crystal & symmetry & case & functional & result \\
\hline
YInTeS & R3m, No. 160 & - & r2SCAN+rVV10 and r2SCAN & strongest Raman line 146 cm-1; strongest Raman line percent of area 39; strongest Raman line efficiency 7400 ×10⁻⁹ per cm per sr; total Raman efficiency 19000 ×10⁻⁹ per cm per sr; mean electronic permittivity 9.31 \\
Mg2FeNbO6 & R3 & at 300 K & r2SCAN+U & frequency below which heat is carried in 100 nm grains (50%) 104 cm-1; frequency below which heat is carried in 100 nm grains (90%) 239 cm-1 \\
Cs$_{3}$AlGe$_{2}$O$_{7}$ & C2/c, No. 15 & - & r²SCAN & rms displacement at 298 K (Cs, a) 0.140 Å; rms displacement at 298 K (Cs, b) 0.148 Å; rms displacement at 298 K (Cs, c) 0.147 Å; rms displacement at 298 K (Al, a) 0.108 Å; rms displacement at 298 K (Al, b) 0.099 Å; rms displacement at 298 K (Al, c) 0.094 Å \\
Sc$_{2}$SiTe & R$\bar{3}$m, No. 166 & - & PBEsol + SOC & plasma energy 2.9 eV; root mean square Fermi speed 0.58 ×10⁶ m/s; coupling weighted logarithmic mean phonon energy 21 meV; coupling weighted root mean square phonon energy 28 meV; lambda times mean square phonon energy 100 meV²; phonon energy below which half of lambda lies 26 meV \\
BaB$_{2}$S$_{4}$ & Cc, No. 9 & p-type carriers & HSE06 + SOC & Seebeck coefficient at 900 K (doping 1e+18 per cm³) 806 μV/K; Seebeck coefficient at 900 K (doping 1e+19 per cm³) 607 μV/K; Seebeck coefficient at 900 K (doping 1e+20 per cm³) 409 μV/K; Seebeck coefficient at 900 K (doping 1e+21 per cm³) 210 μV/K \\
NaCo(SO4)F·2H2O & P2_1/m & - & r2SCAN+U and HSE06 & strongest infrared line 3598 cm-1; strongest infrared line's intensity 1726 km/mol; total infrared intensity 9786 km/mol; highest polar longitudinal frequency 3636 cm-1 \\
La$_{3}$Ni$_{2}$B$_{2}$N$_{3}$ & I4/mmm, No. 139 & - & r²SCAN & compliances at 0 K (S11 + S12) 4.75 1/TPa; compliances at 0 K (S13) -2.50 1/TPa; compliances at 0 K (S33) 7.27 1/TPa \\
Pb$_{3}$(PO$_{4}$)$_{2}$ (lead orthophosphate) & C2/c, No. 15 & - & r²SCAN & rms displacement along one axis at 0 K (Pb) 0.038 Å; rms displacement along one axis at 0 K (P) 0.045 Å; rms displacement along one axis at 0 K (O) 0.066 Å \\
ZnAs$_{2}$O$_{4}$ (zinc metaarsenite) & P4$_{2}$/mbc, No. 135 & at 600 kelvin & r²SCAN & lattice thermal conductivity 1.7 W/(m K); isotopically pure lattice thermal conductivity 1.7 W/(m K); lattice thermal conductivity in 100 nm grains 1.5 W/(m K); lattice thermal diffusivity 0.62 mm²/s; isochoric heat capacity 2.71 MJ/(m³ K); heat capacity weighted anharmonic linewidth percent of frequency 7.5 \\
Mn$_{2}$Ga$_{2}$Se$_{5}$ & P$\bar{3}$m1, No. 164 & at 300 kelvin & r2SCAN+rVV10 & frequency below which heat is carried (50%) 44 cm-1; frequency below which heat is carried (90%) 97 cm-1 \\
BiTeI (bismuth telluride iodide) & P3m1, No. 156 & at 600 kelvin & r2SCAN+rVV10 & median speed (heat carriers along the best direction) 1.0 km/s; median lifetime (heat carriers along the best direction) 7.2 ps \\
AlCrSe3 & Pnma & - & r²SCAN & rms displacement at 298 K (Se, a) 0.102 Å; rms displacement at 298 K (Se, b) 0.093 Å; rms displacement at 298 K (Se, c) 0.101 Å \\